Simulation summary

HSE06 gives a neutral Ge vacancy (site 1 of 3) in ordered Ge1.5Si1.5N4 (space group Cc, No. 9) (28-atom cell, from the pure elements) (remark: doubtful: it includes the strain energy of another functional's geometry) a ΔEf of 7.87 eV.
HSE06 predicts that La3Au3AsP2H3 (space group R3, No. 146) (remark: doubtful: it includes the strain energy of another functional's geometry) has a mixing enthalpy with respect to P3m1 LaAuAsH and P3m1 LaAuPH of -2.303 meV atom⁻¹.